Simulation summary

## gas-phase dissociative ionization e⁻ + LaCl3(NMe3) → LaCl2(NMe3) + Cl⁺ + 2 e⁻
B2GP-PLYP-D3(BJ)//ωB97X-D3(BJ) results
remark: not checked against measurements
thermodynamic threshold (T = 0 K): 18.58 eV

## the gas-phase dissociative electron attachment e⁻ + CoCp(vtms) → Co(vtms)⁻ + Cp, vtms: vinyltrimethylsilane
ωB97M-V//ωB97X-D3(BJ) results
remark: not checked against measurements; a ground state's spin is unsure; spin-contaminated
thermodynamic threshold (T = 0 K): 3.52 eV

## the gas-phase dissociative ionization e⁻ + TeMe(OtBu) → Te(OtBu)⁺ + CH3 + 2 e⁻
r2SCAN-D4//ωB97X-D3(BJ) results
remark: not checked against measurements
thermodynamic threshold (T = 0 K): 9.83 eV

## gas-phase dissociative ionization e⁻ + PMe2(NEtMe) → PMe(NEtMe) + CH3⁺ + 2 e⁻
CCSD(T)//ωB97X-D3(BJ) results
remark: not checked against measurements
thermodynamic threshold (T = 0 K): 12.76 eV

## gas-phase dissociative ionization e⁻ + P(SMe)3 → P(SMe)2⁺ + SMe + 2 e⁻
CCSD(T)//ωB97X-D3(BJ) results
remark: not checked against measurements
thermodynamic threshold (T = 0 K): 9.36 eV

## gas-phase dissociative ionization e⁻ + Y(NMe2)2(OH) → Y(NMe2)(OH) + NMe2⁺ (rearranged) + 2 e⁻
ωB97M-V//ωB97X-D3(BJ) results
remark: not checked against measurements
thermodynamic threshold (T = 0 K): 9.29 eV

## the gas-phase dissociative electron attachment e⁻ + MnCp(CO)(PH3) → Mn(CO)(PH3)⁻ + Cp
r2SCAN-D4//ωB97X-D3(BJ) results
remark: not checked against measurements; a ground state's spin is unsure
thermodynamic threshold (T = 0 K): 3.15 eV

## gas-phase ion-pair formation e⁻ + NiMe2(tmeda) → NiMe2⁻ + tmeda⁺ + e⁻, tmeda: tetramethylethylenediamine
PBE0-D3(BJ)//ωB97X-D3(BJ) results
remark: not checked against measurements
thermodynamic threshold (T = 0 K): 6.96 eV